DFT results

LaNaGeSe₄ in No. 23 by HSE06 hybrid DFT → calculated energy gap 1.58 eV